Simulation summary

When HfTa$_{4}$Ir$_{5}$ (P4/mmm) is calculated with PBEsol, the bulk modulus K is 283 GPa.
When Sc$_{2}$SbTe (P6$_{3}$/mmc) is calculated with PET-OMat-S (machine-learned potential), the bulk modulus K is 63 GPa.
When Sc$_{2}$Rh$_{4}$Ag$_{2}$B (I4/mmm) is calculated with MACE-MPA-0 (machine-learned potential), the bulk modulus K is 146 GPa.
When BeZnSn$_{2}$As$_{4}$ (I$\bar{4}$2m) is calculated with PET-MAD-S 1.6 (machine-learned potential), the bulk modulus K is 61 GPa.
We ran PET-OMat-S (machine-learned potential) on V$_{2}$Ni$_{3}$PtSi$_{6}$ (Fmm2) and found that its bulk modulus K is 160 GPa.
When γ-H$_{4}$NBr is calculated with vdW-DF2, the bulk modulus K is 15 GPa. Experimentally, H4NBr (solid, Pm-3m) has a bulk modulus of 16.6 GPa.
When Ge$_{6}$TeSe$_{5}$ (Cm) is calculated with SevenNet-0 (machine-learned potential), the bulk modulus K is 28 GPa.
We ran SevenNet-0+D3(BJ) (machine-learned potential) on Rb$_{2}$KNb$_{3}$O$_{9}$ (P3m1) and found that its bulk modulus K is 113 GPa.
We ran PBEsol on LaGa$_{4}$Al (Cmcm) and found that its bulk modulus K is 69 GPa.
When Al$_{6}$NP$_{3}$As$_{2}$ (Pm) is calculated with PET-MAD-S 1.6 (machine-learned potential), the bulk modulus K is 85 GPa.
When WS3 (Pm-3m) is calculated with PBEsol, the bulk modulus K is 103 GPa.
We ran MACE-MPA-0 (machine-learned potential) on Zn$_{2}$HfO$_{4}$ (C2/m) and found that its bulk modulus K is 123 GPa.
When Fe$_{7}$InC$_{2}$ (Fm$\bar{3}$m) is calculated with SevenNet-l3i5 (machine-learned potential), the bulk modulus K is 250 GPa.
When AlGa3P2Sb2 (Pm) is calculated with r2SCAN, the bulk modulus K is 68 GPa.
We ran r2SCAN on ScIn$_{3}$Si$_{4}$O$_{14}$ (R$\bar{3}$m) and found that its bulk modulus K is 262 GPa.
We ran PET-OMat-S (machine-learned potential) on HfZr$_{3}$Mo$_{2}$Ge$_{4}$ (Amm2) and found that its bulk modulus K is 149 GPa.
We ran PET-OMat-S (machine-learned potential) on TiPtCoCu (P21/m) and found that its bulk modulus K is 183 GPa.
We ran PET-OMat-S (machine-learned potential) on MnFe$_{2}$Al$_{3}$ (P4/mmm) and found that its bulk modulus K is 155 GPa.
We ran MACE-MPA-0 (machine-learned potential) on Ba$_{4}$C$_{4}$BrCl (C2) and found that its bulk modulus K is 33 GPa.
We ran PBEsol on YScAgCu (P4mm) and found that its bulk modulus K is 85 GPa.
When BaAg2HfSe4 (I222) is calculated with PET-MAD-S 1.6 (machine-learned potential), the bulk modulus K is 35 GPa.
When Ca2Ni (Cmcm) is calculated with SevenNet-l3i5 (machine-learned potential), the bulk modulus K is 31 GPa.
We ran PET-OMAD-S (machine-learned potential) on Cd$_{4}$Pt$_{4}$Si$_{3}$Ge (Pm) (remark: doubtful: it relaxed to a cell whose proportions differ from the given one's by over 8%) and found that its bulk modulus K is 132 GPa.
We ran PBEsol on Au$_{3}$Ag$_{8}$ (C2/m) and found that its bulk modulus K is 134 GPa.